Computed values

We ran DFT (LDA) on Tl substituting for Cd in a sheet of cadmium bromide (CdBr2) (1 in 12) and found that its ionization potential is 6.3 eV. When a neutral Ga-on-Al antisite (site 1 of 3) in In2Ga2Al3N7 (space group Cm) (28-atom cell, from the pure elements) is calculated with hybrid DFT (HSE06), the defect formation energy is 1.9 eV. When the (100) facet of lithium zirconium oxide (Li2ZrO3) (space group Cmmm) (4.2 Å film) is calculated with DFT (LDA) (remark: doubtful: it includes the strain energy of another functional's geometry), the surface energy is 0.9 J/m². When copper titanium telluride (Cu2TiTe3) (space group P21/m) is calculated with r2SCAN+D3(BJ), the energy of formation is -0.5 eV per atom. We ran DFT (r2SCAN) on intermetallic CsNaTlBi (space group R3m) and found that its mean electron mass is 0.29 electron masses. When Ni substituting for Ir in intermetallic TiIrCuAl (space group F-43m) (1 in 8) is calculated with DFT (PBEsol), the substitution energy is 0.7 eV. When Ru4NiAl3Ge2 (space group C2/m) is calculated with hybrid DFT (HSE06), the density of states within about 0.4 eV of the Fermi level is 0.135 states/eV per atom and the energy of mixing from Ru4NiGe5 and Ru4NiAl5 in the C2/m structure is -99.05 meV/atom. We ran GAM on the intermetallic CuGaAl (101) surface (space group P4/nmm) (9.9 Å film) and found that its work function is 4.0 eV. When the Sr2ZnNAs (010) surface (space group P21/m) (6.0 Å film) is calculated with N12-SX, the computed band gap is 1.4 eV. We ran DFT (r2SCAN) on intermetallic MnFeAl (space group P4/nmm) (remark: doubtful) and found that its bulk modulus is 118 GPa. We ran vdW-DF on Nb2IrS6 (space group C2/m) and found that its density of states within about 0.2 eV of the Fermi level is 0.177 states/eV per atom. When a neutral vacancy on the O sublattice in calcium lanthanum iron oxide (Ca2LaFeO6) (space group R-3) (40-atom cell) is calculated with hybrid DFT (HSE06) (remark: not the ground state), the computed gap between filled and empty levels is 1.224 eV, the net spin moment of the cell is 12 μB and the largest spin moment on one atom is 3.449 μB. We ran hybrid DFT (HSE06) on the (101) surface of MgSc5Ir4 (space group P4/mmm) (12.3 Å film) (remark: doubtful: it includes the strain energy of another functional's geometry) and found that its surface energy is 2.1 J/m². When the (10-11) facet of lithium tin arsenide (LiSnAs) (space group R-3m) (14.4 Å film) is calculated with HSE03, the electron affinity is 3.2 eV. When a neutral vacancy on the Se sublattice (site 2 of 2) in a sheet of Hf2S3Se (36-atom cell) is calculated with TASK, the work function is 4.4 eV. We ran DFT (r2SCAN) on Si substituting for Sb in La2Ni4SbAs3 (space group P-4m2) (1 in 4) and found that its density of states within about 0.4 eV of the Fermi level is 0.528 states/eV per atom. We ran hybrid DFT (HSE06) on a (010)-oriented slab of intermetallic InSn5 (about 14 Å thick ({110} on the underlying tetragonal axes)) and found that its work function is 4.0 eV. When the (11-20) surface of LaAg2Zn (space group R-3m) (11.4 Å film) is calculated with HSEsol+SOC (remark: doubtful: it includes the strain energy of another functional's geometry), the surface energy is 1.1 J/m². When the Ag4TeSe5 (110) surface (space group I4/m) (6.2 Å film) is calculated with optB88-vdW, the work function is 5.3 eV. When a (10-10)-oriented slab of intermetallic Zr2CoGa3 (about 9 Å thick (on the ordered crystal's own axes)) is calculated with BEEF-vdW, the density of states within about 0.2 eV of the Fermi level is 0.916 states/eV per atom. We ran hybrid DFT (HSE06) on a neutral vacancy on the Hf sublattice in a sheet of HfSeHBr (36-atom cell) and found that its height between the outermost atoms is 3.835 Å, its mean outward shift of the defect site's first shell of neighbours is 0.046 Å and its largest shift of a host atom is 0.590 Å. When a (001) film of CaRhSn2 (about 15 Å thick, with In for the outermost Sn) is calculated with hybrid DFT (HSE06) (remark: doubtful), the density of states within about 0.2 eV of the Fermi level is 0.413 states/eV per atom. We ran DFT (PBEsol) on intermetallic Pt7Cu5 (space group C2/m) and found that its energy of formation is -0.1 eV per atom. We ran DFT (r2SCAN) on Mn substituting for vanadium in titanium vanadium carbide (Ti3VC2) (space group P63/mmc) (1 in 8) (remark: doubtful) and found that its spin polarisation near the Fermi level is 1.11 %, its net spin moment of the cell is 9.737 μB and its largest spin moment on one atom is 3.911 μB. We ran DFT (r2SCAN) on a neutral O vacancy in Sc6O (space group P-31m) (28-atom cell) and found that its density of states within about 0.4 eV of the Fermi level is 1.418 states/eV per atom. We ran hybrid DFT (HSE06) on Ba4Mn3NiAs4N2 (space group P1) (remark: doubtful) and found that its computed band gap is 0.0 eV. When intermetallic FePd4Co3Pt (space group Cm) is calculated with DFT (r2SCAN), the net moment is 1.2 μB per atom. We ran DFT (PBEsol) on N substituting for O in lithium platinum oxide (Li8PtO6) (space group R-3) (4.17% N) (remark: doubtful: the cell isn't fully relaxed) and found that its net spin moment of the cell is 1 μB and its largest spin moment on one atom is 0.484 μB. When the (110) surface of CaHe2ZrF6 (space group Fm-3m) (9.0 Å film) is calculated with HSE12, the electron affinity is 2.5 eV. We ran DFT (PBEsol) on Ge substituting for As in CuCo2As2O8 (space group P-1) (1 in 8) and found that its substitution energy is -0.9 eV. When a neutral vacancy on the Te sublattice (5-fold site) in beta-TeI (24-atom cell, I-rich) is calculated with HSE06+D3(BJ) (remark: doubtful: it includes the strain energy of another functional's geometry), the defect formation energy is 1.3 eV. We ran PBE0@PBE on a neutral vacancy on the Se sublattice (site 2 of 3) in As2Se3 (space group C2/m) (30-atom cell) (remark: doubtful: the cell's symmetry or starting geometry may have kept it from a lower structure) and found that its computed widest gap near the Fermi level is 1.613 eV and its computed gap between filled and empty levels is 1.613 eV. As measured, undoped As2Se3 (amorphous) has an optical gap of 1.76 eV (300 K, liquid quenched).